First-principles data

Formula	Symmetry	Case	Method	Remark	Result
orthorhombic RuFeIr₄	Pmmm, orthorhombic	(110) face, t_film = 4.4 Å	LDA+SOC	-	vacuum work function 5.59 eV
tetragonal La₂ZnGa₃Al₄	P4̄m2, tetragonal	Hg on the Ga site (5-fold site), 1/12 substitution	r2SCAN+SOC	-	mean density of states in a window of roughly ±0.4 eV centred on E_F 0.358 states/eV per atom
Ca2MnBiO6	C2/m	(010) surface, 11.1 Å film	r2SCAN	not the ground state	net magnetic moment μ 0.28 Bohr magnetons per atom
RbKSc2As2O	I4mm	-	r2SCAN	-	computed energy gap 0.18 eV
tetragonal Nb₂Mo₃	P4/mmm, tetragonal	-	PET-OMAD-S (machine-learned potential)	-	frequency of the lowest Γ-point optical mode (negative values denote imaginary frequencies) 50.14 cm⁻¹
Sc3NiAl5	P-62m	-	PBEsol+DMFT	-	maximum dynamically screened moment of a d shell in the paramagnetic state 0.005 Bohr magnetons; max. instantaneous d moment 0.987 Bohr magnetons; mass enhancement m*/m 1.024
hexagonal ScNi₆P₄	P6̄m2, hexagonal	neutral vacant Ni site (11-fold site), 33-site supercell	r2SCAN	-	mean radial shift ⟨Δr⟩ of the defect's first neighbours (negative if inward) -0.018 Å; greatest distance moved by any host atom 0.114 Å
CaCuPtGe2	I-4m2	(100) surface, 8.4 Å film	rev-vdW-DF2	doubtful: it includes the strain energy of another functional's geometry	specific surface energy 1.03 J m⁻²
trigonal HfTiSSe₃	P3m1, trigonal	I on the Se site (site 6 of 6), 1/18 substitution	optB88-vdW	-	mean density of states in a window of roughly ±0.4 eV centred on E_F 0.390 states/eV per atom
tetragonal Pd₉Ni₂Te	P4/mmm, tetragonal	Pt on the Pd site (site 2 of 4), 1/18 substitution	SOGGA11	-	mean density of states in a window of roughly ±0.4 eV centred on E_F 1.419 states/eV per atom; degree of spin polarisation around E_F -27.60 %; cell spin magnetic moment 4.89 Bohr magnetons; maximum site-projected spin moment 0.717 Bohr magnetons
Ti2BN	Cmcm	(001) surface, 4.5 Å film	PBEsol	-	specific surface energy 3.15 J m⁻²
tetragonal CeOBiS₂	P4/nmm, tetragonal	-	PBEsol	-	mean atomic volume 21.0 Å3/atom
Nb2PN	P63/mmc	-	PBEsol	-	a-axis lattice constant 3.237 Å; cell parameter along the c axis 11.52 Å
tetragonal HfAuIn	I4/mmm, tetragonal	(110) face, t_film = 9.5 Å	HSE06	-	mean density of states in a window of roughly ±0.2 eV centred on E_F 0.373 states/eV per atom
tetragonal V₅Ir₄Pt	P4/mmm, tetragonal	-	PBEsol	-	mean density of states in a window of roughly ±0.2 eV centred on E_F 1.031 states/eV per atom; isotropic shear modulus μ (Hill approximation) 136.8 GPa; modulus of elasticity (Hill average) 355.2 GPa; elastic constant C11 544.0 GPa; elastic constant C12 97.51 GPa; elastic constant C13 230.8 GPa
Sc2FeIn	P4/mmm	-	WC	-	mean density of states in a window of roughly ±0.2 eV centred on E_F 0.404 states/eV per atom; avg. Fermi velocity v_F 4.375 10⁵ m/s
In3AlN4	Amm2	-	r2SCAN	-	a-axis lattice constant 3.412 Å; length of lattice vector b 6.858 Å; cell parameter along the c axis 9.706 Å
σ-Ni₂P₂O₇	-	(010) face, t_film = 9.8 Å	CHGNet 0.3.0 (machine-learned potential)	not the ground state	specific surface energy 0.35 J m⁻²
tetragonal LaNi₂SnP	P4/nmm, tetragonal	(100) face, t_film = 10.6 Å	HSE06	-	computed energy gap 0.00 eV
trigonal In₃AlSb₄	P3m1, trigonal	(112̄0) face, t_film = 6.8 Å	HSE06	-	specific surface energy 0.41 J m⁻²
hcp Hf	P6₃/mmc, hexagonal	neutral N interstitial, 36-site supercell	PBEsol	-	mean density of states in a window of roughly ±0.4 eV centred on E_F 0.861 states/eV per atom
tetragonal LaAg₂Zn₂	I4/mmm, tetragonal	(100) face, t_film = 4.3 Å	PBEsol	-	mean density of states in a window of roughly ±0.2 eV centred on E_F 0.874 states/eV per atom
rhombohedral Ti₂Hf₂MoC₅	R3̄m, rhombohedral	Zr on the Hf site, 1/8 substitution	HSE06	-	mean density of states in a window of roughly ±0.4 eV centred on E_F 0.172 states/eV per atom
rhombohedral BaPd₂Ga	R3̄m, rhombohedral	(112̄0) face, t_film = 13.1 Å	PBEsol	-	vacuum work function 3.27 eV
trigonal GaAl₅As₄Sb₂	P3m1, trigonal	-	HSE06	-	computed maximum gap around the Fermi energy 0.616 eV; computed highest occupied to lowest unoccupied eigenvalue gap 0.616 eV
tetragonal MnSn₂	I4/mcm, tetragonal	Ca on the Mn site, 25% Ca doping	PBEsol	-	a-axis lattice constant 6.722 Å; cell parameter along the c axis 5.651 Å; average of the 10 shortest interatomic distances from the doping site 3.045 Å; relative change in mean atomic volume 13.45 %
SrBPO5	P3121	neutral H interstitial, 24-atom cell	PBEsol+SOC	doubtful: differences from other cells or methods may come from unequal k-meshes, smearings or other settings	maximum site-projected spin moment 0.338 Bohr magnetons
rhombohedral SnSi₃CGe₃	R3m, rhombohedral	(112̄0) face, t_film = 9.6 Å	r2SCAN	-	vacuum work function 4.82 eV
LaYBiTe	R3m	neutral Y vacancy, 52-atom cell	r2SCAN+SOC	-	mean density of states in a window of roughly ±0.4 eV centred on E_F 0.395 states/eV per atom
CaAl2O4	P21/m	Pt substituting for Al (site 2 of 2), 6.25% Pt	HSE06	doubtful	computed maximum gap around the Fermi energy 2.739 eV
monoclinic Ga₅AlNP₅	Pm, monoclinic	In on the Ga site (site 4 of 5), 1/10 substitution	DD-PBE0	-	computed maximum gap around the Fermi energy 0.832 eV; computed highest occupied to lowest unoccupied eigenvalue gap 0.832 eV
trigonal ZrSn₃S₇Se	P3m1, trigonal	-	LDA	-	computed maximum gap around the Fermi energy 0.580 eV; computed highest occupied to lowest unoccupied eigenvalue gap 0.580 eV